Calculated properties

GGA-PBEsol gives adsorbed atomic S on the (111) surface of Ni [Fm-3m] (unreconstructed, with the B step (close-packed, with a triangular microfacet), on the vicinal (332) surface with terraces 11.3 Å wide, one S per 7.3 Å of step, with S at the step, bonded to 1 Ni of the step's foot, 2 Ni of the step's edge and 2 Ni of the terrace) a S magnetic moment of 0.0 μ_B.